Simulation summary

InPd8 [I4/mmm] / PBEsol (remark: without LO-TO splitting) / top zone-centre optical mode: 199 cm-1
InSiTe3 [C2/m] / MACE-MPA-0+D3(BJ) (machine-learned potential) / K0: 31 GPa
AuMgSb [I-4m2], at a (001) biaxial strain of -2% / r2SCAN / average DOS within approximately ±0.4 eV of the Fermi level: 0.136 states/eV per atom
GaIn3N4 [I-42m] / PBEsol / C44: 93.15 GPa / Hill-averaged Poisson ratio: 0.313 / empirically predicted hardness HV: 9.444 GPa / vL (polycrystal): 5.812 km s⁻¹ / speed of sound (shear waves, polycrystal): 3.034 km s⁻¹ / θD^el: 415.7 K
AgPd2Hf [P4/mmm], neutral Ag-on-Hf antisite (Ag_Hf), 32-atom supercell, referenced to the pure elements / PBEsol / formation energy: 1.55 eV
Ir2CuO6 [P42/mnm], (100) surface, 8.9 Å film / HISS / calculated VBM–CBM gap: 0.00 eV
Zr4TiZn [P4/mmm], (110) surface, 8.7 Å film / SG4 (remark: doubtful: it includes the strain energy of another functional's geometry) / surface energy γ: 1.73 J/m²
YLa3Sb4 [Cmmm], neutral O interstitial (O_i), 32-site supercell / r2SCAN / average DOS within approximately ±0.4 eV of the Fermi level: 0.117 states/eV per atom